hcp Ru Σ7 (0001) twist grain boundary containing Pd, substituting for Ru 1.1 Å from the boundary plane, one solute atom per 1.33 nm² by r2SCAN (remark: this method missed its lab check) => segregation energy relative to a substitutional site in bulk Ru (negative = favorable segregation) -0.34 eV